Computed values

1. Sr2ZrFeO6 (space group #225): GGA-PBEsol (remark: doubtful) frequency of the lowest Γ-point optical mode (negative values denote imaginary frequencies) -62.28 cm^-1
2. ScBS3 (space group C2/m): r²SCAN frequency of the lowest Γ-point optical mode (negative values denote imaginary frequencies) 124.0 cm^-1, mean high-frequency relative permittivity 8.348, static refractive index n(0) averaged over directions 2.889
3. chalcopyrite CuInTe2, (110) plane strained biaxially by -0.5%: r²SCAN frequency of the lowest Γ-point optical mode (negative values denote imaginary frequencies) 50.75 cm^-1
4. ordered Cs0.5Rb0.5AuClF2 (space group #8): PET-MAD-S 1.6 (machine-learned potential) frequency of the lowest Γ-point optical mode (negative values denote imaginary frequencies) 36.24 cm^-1
5. CsRbHOCl (space group #1): HSE frequency of the lowest Γ-point optical mode (negative values denote imaginary frequencies) 34.63 cm^-1
6. B2 CoSi, +6.75% [001]/[110] shear strain: GGA-PBEsol frequency of the lowest Γ-point optical mode (negative values denote imaginary frequencies) 207.1 cm^-1
7. PdAuAgIn (space group #119), (100) plane strained biaxially by -1.2%: r²SCAN frequency of the lowest Γ-point optical mode (negative values denote imaginary frequencies) 89.51 cm^-1
8. Pb4HgTeSe4 (space group #87): PET-OMAD-S (machine-learned potential) frequency of the lowest Γ-point optical mode (negative values denote imaginary frequencies) 19.72 cm^-1
9. TiCoAl2 (space group #123): DFT-LDA frequency of the lowest Γ-point optical mode (negative values denote imaginary frequencies) 145.7 cm^-1
10. NaYO2 (space group #194): r²SCAN frequency of the lowest Γ-point optical mode (negative values denote imaginary frequencies) 37.14 cm^-1, mean high-frequency relative permittivity 3.333, static refractive index n(0) averaged over directions 1.826, refractive index difference ne − no -0.208
11. Cu2MnSiSe4 (space group I-42m), on the lattice of Cu2CdSiSe4: HSE frequency of the lowest Γ-point optical mode (negative values denote imaginary frequencies) 60.04 cm^-1
12. ordered HgS0.25Te0.75 (space group #156): GGA-PBEsol frequency of the lowest Γ-point optical mode (negative values denote imaginary frequencies) 16.17 cm^-1
13. Al3Pt (space group #221): GGA-PBEsol frequency of the lowest Γ-point optical mode (negative values denote imaginary frequencies) 103.1 cm^-1
14. ZrAg2 (space group I4/mmm): PET-OMAD-S (machine-learned potential) frequency of the lowest Γ-point optical mode (negative values denote imaginary frequencies) 141.8 cm^-1
15. ScIrGa2 (space group #63), -3% uniaxial deformation along [010]: PET-OMat-S (machine-learned potential) frequency of the lowest Γ-point optical mode (negative values denote imaginary frequencies) 79.33 cm^-1
16. SnGe5Se5Te (space group #156), under an applied pressure of 1 GPa: r²SCAN frequency of the lowest Γ-point optical mode (negative values denote imaginary frequencies) 32.22 cm^-1